{"compound": "cubic TiMnPtTl", "space_group": "F-43m, #216", "method": "r2SCAN", "remark": "doubtful", "density [g/cm^3]": 12.24, "mean NN distance [Å]": 2.808, "lattice parameter a [Å]": 6.484, "mean Tl-site bond distance (CN = 8) [Å]": 2.808}
{"compound": "tetragonal MoB", "space_group": "I4_1/amd, #141", "system": "pressure: 6 GPa", "method": "r2SCAN+SOC", "DOS within ~0.2 eV of EF [states/eV per atom]": 0.304}